Calculated properties

| formula | symmetry | case | theory | remark | lattice thermal conductivity at 200 K [W/(m K)] | lattice thermal conductivity at 400 K [W/(m K)] | lattice thermal conductivity at 600 K [W/(m K)] |
|---|---|---|---|---|---|---|---|
| cubic BAs | F4̄3m, no. 216 | O(As) center, charge state +1, off-center O, free-carrier scattering neglected, defect concentration 1×10²⁰ cm⁻³ | PBEsol (partly with r2SCAN force constants) + T-matrix and Boltzmann transport | the same calculation in r2SCAN missed its lab check on dopants that give free carriers; from a small supercell, whose images affect the defect strongly | 128 | 78.9 | 62.7 |
| alpha-Ga2O3 | R-3c | Ti on Ga's site, charge +1, no free-carrier scattering, 1e20 defects/cm³, averaged over directions | PBEsol (partly with r2SCAN force constants) + T-matrix and Boltzmann transport | the same calculation in r2SCAN missed its lab check on dopants that give free carriers; the defect's scattering is probably a little low | 24.8 | 10.6 | 6.95 |